First-principles data

monoclinic Na2Tm2US6 [C2/m] by r²SCAN => distance to the next valence band of its spin 0.01 eV
monoclinic PtBi4 [C2/c] by r2SCAN+rVV10 => volume 31 Å³ per atom
CaMg11Rh [C2/m] by r²SCAN => states at the Fermi level per eV per atom of its element (Ca 3d) 1.08, states at the Fermi level per eV per atom of its element (Rh 4d) 0.48
triclinic RbPu(AsO4)2 [P-1] by r²SCAN => electron density of states mass 19 m_e, effective density of conduction states at 300 K 2.1e+21 per cm³, distance to the next conduction band of its spin 0.32 eV, hole mass 17 m_e, hole density of states mass 11 m_e, effective density of valence states at 300 K 9.7e+20 per cm³
rhombohedral NaMnF3 [R3c] by r2SCAN + SOC => magnetic anisotropy constant -0.016 MJ/m³, magnetic anisotropy energy -0.0064 meV per magnetic atom
tetragonal Ti2WZn [P4/mmm] by r²SCAN => volume 16 Å³ per atom
orthorhombic Zr3Cu4Si4 [Immm] by r²SCAN => absorption of a small sphere in water (400 to 700 nm) 14 μm²/μm³, absorption of a small sphere in water (700 to 1350 nm) 5.9 μm²/μm³
triclinic C4H12CuN8 [P-1] by r2SCAN+rVV10 => field gradient Vzz (Cu) -9.01 ×10²¹ V/m², field gradient's asymmetry (Cu) 0.12, quadrupole coupling size (Cu) 47.9 MHz, highest NQR line (Cu) 24.0 MHz
tetragonal Fe2Sb [I4/mmm] by r²SCAN => electrons per atom (filled shells, Fe 3d) 6.7, band centre from the Fermi level (filled shells, Fe 3d) -2.93 eV, electrons per atom (filled shells, Sb 5s) 1.7, band centre from the Fermi level (filled shells, Sb 5s) -9.93 eV, electrons per atom (filled shells, Sb 5p) 3.8, band centre from the Fermi level (filled shells, Sb 5p) -3.76 eV
Sr3Ac2UN6 [C2/m] by r2SCAN + SOC => valence spin splitting 0.00 meV, valence spin splitting coefficient α 0.00 eV Å, conduction spin splitting 0.00 meV, conduction spin splitting coefficient α 0.00 eV Å
monoclinic Pt2Te3S [C2/m] by r2SCAN+rVV10 => energy of formation -0.4 eV per atom
tetragonal Nb2Pt9Ag [P4/mmm] by r²SCAN => elastic constant (C11) 337 GPa, elastic constant (C12) 200 GPa, elastic constant (C13) 203 GPa, elastic constant (C33) 324 GPa, elastic constant (C44) 114 GPa, elastic constant (C66) 113 GPa
K2SbF6 [P42/mnm] by r²SCAN => electrons per atom (filled shells, F 2p) 5.6, band centre from the valence band top (filled shells, F 2p) -5.29 eV
Ni2HfGe [Cmcm] by r²SCAN => nearest neighbours (Ni–Ge) 2.40 Å, nearest neighbours (Hf–Ge) 2.71 Å
orthorhombic CsBaPS4 [Pnma] by r2SCAN+rVV10 => bulk over shear modulus 2.06, longitudinal sound speed 3.45 km/s, transverse sound speed 1.87 km/s, mean sound speed 2.09 km/s, Debye temperature 204 K, minimum lattice thermal conductivity 0.43 W/(m K)
SrMn2B6 [Immm] by r²SCAN => resistivity times mean free path along worst axis 34.2 ×10⁻¹⁶ Ω m²